Simulation summary

* V₃Mg₂O₆ in C2/m, No. 12: r2SCAN+rVV10 ΔH_f -2.7 eV/atom
* ZnLa₂BaS₅ in I4/mcm, No. 140: r2SCAN+rVV10 ΔH_f -2.2 eV/atom